{"formula": "NdSiSe3", "sg": "P21/c", "xc": "DFT-HSE06", "remark": "4f levels left out", "calculated minimum direct band gap [eV]": 2.87, "calculated SOC-corrected band gap [eV]": 2.71}
{"formula": "Ti6Al2C", "sg": "P-3m1, no. 164", "xc": "DFT-r2SCAN", "shear modulus of elasticity [GPa]": 76, "Young's modulus (Y) [GPa]": 191}
{"formula": "BaBi2O(BO3)2", "sg": "P63/m, no. 176", "xc": "r²SCAN+rVV10", "cell volume per atom [Å³/atom]": 13.9}
{"formula": "LiAl(CO3)2", "sg": "R-3", "case": "temperature: 300, grain: 20", "xc": "Boltzmann equation in PET-MAD, on a structure that the potential relaxed and DFT didn't", "fractional contribution of the wave-like channel to κph at T = 300 K from the BTE using a machine-learning potential (MLP) [%]": 4.72, "relative contribution of four-phonon processes to the scattering of heat-carrying modes at 300 K, from the Boltzmann transport equation with a machine-learned potential [%]": 18.2, "MLIP-BTE mean free path Λ50 at 50% thermal conductivity accumulation at 300 K [nm]": 16.3, "lattice thermal conductivity along the a axis at 300 K from the Boltzmann transport equation with a machine learning interatomic potential [W m-1 K-1]": 10.71, "κL along b at 300 K (BTE, MLIP) [W m-1 K-1]": 10.71, "lattice thermal conductivity along [001] at 300 K obtained by solving the BTE with MLIP force constants [W m-1 K-1]": 4.34}
{"formula": "In2BiTe", "sg": "R-3m, no. 166", "xc": "r²SCAN+rVV10", "shear modulus of elasticity [GPa]": 20, "Young's modulus (Y) [GPa]": 54}
{"formula": "Sr3IrN3", "sg": "P63/m, no. 176", "xc": "DFT-r2SCAN", "compression modulus [GPa]": 74}
{"formula": "YMgO", "sg": "Cmce, no. 64", "xc": "DFT-r2SCAN", "lowest plasma energy ħω_p over all polarisations [eV]": 0.33, "ratio of the second-largest to the largest principal plasma energy": 0.93, "integrated solar absorptance A_sol of an optically flat surface [%]": 32, "daylight transmittance at a film thickness of 10 nm [%]": 54, "negative of the ratio of the real to the imaginary part of the permittivity at 633 nm": 0.66, "optical reflectivity at a wavelength of 633 nm [%]": 71}
{"formula": "Er5Al", "sg": "P-62m, no. 189", "xc": "r²SCAN+rVV10", "crystal density [g/cc]": 8.84, "N(EF) [per eV per atom]": 1.26}
{"formula": "Ti3Ru4Si", "sg": "R-3m, no. 166", "xc": "DFT-r2SCAN", "crystal density [g/cc]": 8.63, "energy above the convex hull of competing phases [meV/atom]": 13, "E_coh per atom [eV per atom]": 6.37, "N(EF) [per eV per atom]": 0.05}
{"formula": "Cd2GeSe4", "sg": "I-42m", "xc": "a fit to the RPA's screening (on r²SCAN's bands)", "inverse screening length μ [Å⁻¹]": 1.18}
{"formula": "SrWN3", "sg": "C2/m, no. 12", "xc": "DFT-r2SCAN", "magnetization M [μB/atom]": 0.00}
{"formula": "MnGa2", "sg": "P4/mmm, no. 123", "xc": "r²SCAN, harmonic", "min. optical phonon freq. at Γ (DFT-r2SCAN, neg. if imag.) [cm^-1]": 94, "highest zone-centre mode frequency from r²SCAN, neglecting LO–TO splitting [cm^-1]": 229, "ω_min at cell-doubling q-points (r2SCAN, negative if imaginary) [cm^-1]": 44, "frequency of the leading phonon instability in r²SCAN (negative, 0 if no mode is unstable) [cm^-1]": 0, "highest r2SCAN phonon frequency [cm^-1]": 261, "avg. phonon freq. (DFT, r2SCAN) [cm^-1]": 154}
{"formula": "Hf(CN2)2 (hafnium carbodiimide)", "sg": "Pbcn, no. 60", "xc": "DFT-r2SCAN", "ΔEf [eV per atom]": -0.63}
{"formula": "(150) Ca2GaN surface", "sg": "Cmcm, no. 63", "xc": "DFT-r2SCAN", "WF [eV]": 2.93}
{"formula": "(2-1-16) Ca2InTaO6 surface", "sg": "R3, no. 146", "xc": "DFT-r2SCAN", "surface energy per unit area [J/m^2]": 1.41}
{"formula": "Ni3Sn7", "sg": "Im-3m, no. 229", "xc": "DFT-r2SCAN", "magnetization M [μB/atom]": 0.00}
{"formula": "β-molybdenum digermanide", "xc": "Meep, on r²SCAN", "wire-grid extinction ratio (ER) at λ = 365 nm [dB]": 43.2, "wire-grid polarizer transmittance at 365 nm [%]": 63}
{"formula": "PbPo (lead polonide)", "sg": "Fm-3m, no. 225", "xc": "r²SCAN+rVV10", "ΔEf [eV per atom]": -0.33}
{"formula": "NaPb2BiO6", "sg": "R3, no. 146", "xc": "DD-RSH-CAM with spin-orbit coupling", "calculated energy gap [eV]": 1.97}
{"formula": "ordered In0.25Ga0.75Se", "sg": "P63mc, no. 186", "xc": "r²SCAN+rVV10", "lattice thermal conductivity along the most conductive direction at 300 K (BTE, r2SCAN) [W m-1 K-1]": 16.53}
{"formula": "Sr3Ge2O7", "sg": "I4/mmm", "case": "(001) surface", "xc": "DFT-r2SCAN", "surface energy per unit area [J/m^2]": 0.66}
{"formula": "AgMg2InS4", "sg": "Pmn21, no. 31", "xc": "DFT-r2SCAN", "cell volume per atom [Å³/atom]": 23.7}
{"formula": "(001) Ta3O8 surface", "sg": "Pmma, no. 51", "xc": "DFT-r2SCAN", "WF [eV]": 7.18}
{"formula": "K2HgSnTe4", "sg": "I-42m, no. 121", "xc": "DFT-r2SCAN", "cell volume per atom [Å³/atom]": 35.2}